Calculated properties

DD-PBE0 on HSE06 geometries gives the O_i–N_C center in 4H-carborundum (4H polytype, charge 0, spin 1/2, on the quasi-cubic site of C, about Cs symmetry, nucleus: Si with 1 N at 1.81 Å and 3 C at 1.87 Å, 2.73 Å from the atom with the most spin) (remark: this charge is never the stable one; rough, as it's sensitive to the k-mesh; the isotropic part lacks core polarization) an isotropic ²⁹Si hyperfine coupling a of -10.0 MHz and an axial ²⁹Si hyperfine coupling b (A∥ = a + 2b) of -3.07 MHz.

PBEsol on HSE06 geometries gives C on Si's site next to a vacancy of Si in diamond cubic Si (Fd-3m) (charge +1, spin 1/2, about C3v symmetry, nucleus: Si with 1 C at 1.91 Å and 3 Si at 2.38 to 2.41 Å, 1.91 Å from the atom with the most spin, mean of 3 alike) (remark: sensitive to the k-mesh; the isotropic part lacks core polarization) an isotropic ²⁹Si hyperfine coupling a of 12.7 MHz and an axial ²⁹Si hyperfine coupling b (A∥ = a + 2b) of -0.47 MHz.

PBEsol on HSE06 geometries gives the H_i–Al_Si center in beta-trisilicon tetranitride (charge -1, spin 1/2, about Cs symmetry, nucleus: Si with 4 N at 1.70 to 1.75 Å, 3.0 Å from the atom with the most spin, mean of 2 alike) (remark: this charge is never the stable one; the isotropic part lacks core polarization) an isotropic ²⁹Si hyperfine coupling a of 1.24 MHz and an axial ²⁹Si hyperfine coupling b (A∥ = a + 2b) of -0.68 MHz.

HSE predicts that the V_O–Ge_Si center in alpha-quartz silicon(IV) oxide (charge -1, spin 1/2, about C1 symmetry, nucleus: Si with 3 O at 1.64 to 1.66 Å and 1 Ge at 2.62 Å, 2.62 Å from the atom with the most spin) (remark: a lower, rearranged state exists; the isotropic part lacks core polarization) has an isotropic ²⁹Si hyperfine coupling a of -963 MHz and an axial ²⁹Si hyperfine coupling b (A∥ = a + 2b) of -32.8 MHz.